Computed values

- SrGa2H2 (P-3m1, No. 164), r2SCAN structure: HSE06 + Boltzmann transport with a constant mean free path (remark: not checked against measurements; its Fermi surface is small, so slight doping could change this greatly) transverse orbital magnetoresistance Δρ/ρ (averaged over three axes, with field times mean free path at 100 T nm) 4.6 %, transverse orbital magnetoresistance Δρ/ρ (averaged over three axes, with field times mean free path at 1000 T nm) 250 %, longitudinal orbital magnetoresistance Δρ/ρ (averaged over three axes, with field times mean free path at 100 T nm) 1.3 %, longitudinal orbital magnetoresistance Δρ/ρ (averaged over three axes, with field times mean free path at 1000 T nm) 28 %